Calculated properties

r2SCAN+rVV10 predicts that BP(110) [F-43m] with a Fe(110) [Im-3m] overlayer, fit 2 has a shortest nearest-neighbor distance across the interface of 2.01 angstrom and an interface dipole Δ of -0.114 eV. r2SCAN+rVV10 gives Pa-3 PdSb2(100) on P42/mnm CoF2(110) a shortest nearest-neighbor distance across the interface of 2.56 angstrom and an interface dipole Δ of -1.35 eV. r2SCAN+rVV10 gives SbI3(01-12) [R-3] with an Y3Ge5(010) [Fdd2] overlayer a shortest nearest-neighbor distance across the interface of 2.55 angstrom and an interface dipole Δ of -1.23 eV. r2SCAN+rVV10 predicts that Sr3Ti2O7(001) [I4/mmm] with a ZrIr3(100) [Pm-3m] overlayer has a shortest nearest-neighbor distance across the interface of 2.10 angstrom and an interface dipole Δ of 3.38 eV. r2SCAN+rVV10 gives MoTe2(0001) [P6_3/mmc] with a LaZn(111) [Pm-3m] overlayer a shortest nearest-neighbor distance across the interface of 3.14 angstrom and an interface dipole Δ of -1.67 eV. r2SCAN+rVV10 gives P6/mmm YSi2(10-11) on I4/mmm Bi2O2Te(101) a shortest nearest-neighbor distance across the interface of 1.63 angstrom and an interface dipole Δ of 0.681 eV. r2SCAN+rVV10 predicts that P4/nmm TaMoN(001) on F-43m NbFeSb(100) has a shortest nearest-neighbor distance across the interface of 1.86 angstrom and an interface dipole Δ of -1.16 eV. r2SCAN+rVV10 gives Se(10-10) [P3_121] with an Au(111) [Fm-3m] overlayer a shortest nearest-neighbor distance across the interface of 2.59 angstrom and an interface dipole Δ of 0.843 eV. r2SCAN+rVV10 gives WSe2(0001) [P6_3/mmc] with a LaMg2(111) [Fd-3m] overlayer a shortest nearest-neighbor distance across the interface of 2.86 angstrom and an interface dipole Δ of -1.00 eV. r2SCAN+rVV10 gives RbDyS2(10-14) [R-3m] with a ScAl3(110) [Pm-3m] overlayer a shortest nearest-neighbor distance across the interface of 2.40 angstrom and an interface dipole Δ of 1.08 eV. r2SCAN+rVV10 gives P63/mmc Re(10-10) on R-3m LaSb5O12(10-11) a shortest nearest-neighbor distance across the interface of 1.91 angstrom and an interface dipole Δ of 0.242 eV. r2SCAN+rVV10 gives ScAl3N4(010) [Cm] [wurtzite (11-20)] with a Ti2O3(01-12) [R-3c] overlayer a shortest nearest-neighbor distance across the interface of 1.83 angstrom and an interface dipole Δ of 0.498 eV. r2SCAN+rVV10 predicts that Ba3P2O8(0001) [R-3m] with a SrTl(111) [Pm-3m] overlayer has a shortest nearest-neighbor distance across the interface of 2.86 angstrom and an interface dipole Δ of 2.52 eV. r2SCAN+rVV10 gives Ta5B6(010) [Cmmm] with a HoMg(110) [Pm-3m] overlayer a shortest nearest-neighbor distance across the interface of 2.43 angstrom. r2SCAN+rVV10 predicts that Ca3BiN(110) [Pm-3m] with a NbAs2(001) [C2/m] overlayer, fit 2 has a shortest nearest-neighbor distance across the interface of 2.81 angstrom and an interface dipole Δ of 3.03 eV. r2SCAN+rVV10 gives Bi2TeO6(010) [Cmce] with a ScGe(111) [Cmcm] overlayer a shortest nearest-neighbor distance across the interface of 1.85 angstrom and an interface dipole Δ of -1.90 eV.